{"formula": "c-[C(C(CH₂)₂)CCHC(CH₃)CHCH]* + O* → c-[C(C(CH)(CH₂))CCHC(CH₃)CHCH]* + OH* on Ru(101̄5)", "xc": "RPBE//rev-vdW-DF2", "remark": "not checked against measurements", "reaction energy with each species adsorbed separately [eV]": -0.05}